Simulation summary

At the PW91 level, a Mo-for-Bi substitution (Mo(Bi)) (site 2 of 4) in trigonal Bi2Se (space group P-3m1) (12.5% Mo substitution) (remark: doubtful) shows a density of states within about 0.4 eV of the Fermi level of 0.396 states/eV per atom, a net spin moment of the cell of 2.573 μB and a largest spin moment on one atom of 2.214 μB.
At the r²SCAN level, an As-for-Te substitution (As(Te)) in cubic MnTe2 (space group Pa-3) (substituted fraction x = 1/16) (remark: not the ground state) shows a density of states within about 0.4 eV of the Fermi level of 0.470 states/eV per atom, a spin polarisation near the Fermi level of -0.40 %, a net spin moment of the cell of 26.11 μB and a largest spin moment on one atom of 3.623 μB.
According to optB88-vdW, Sc substituting for Ta (site 3 of 3) in ZrTa5C6 (space group P-3m1) (20% Sc) has a density of states within about 0.4 eV of the Fermi level of 0.266 states/eV per atom.
According to PBEsol, cubic MoNiSi (space group F-43m) has a density of states within about 0.4 eV of the Fermi level of 1.077 states/eV per atom, a spin polarisation near the Fermi level of 12.95 % and a largest spin moment on one atom of 0.740 μB.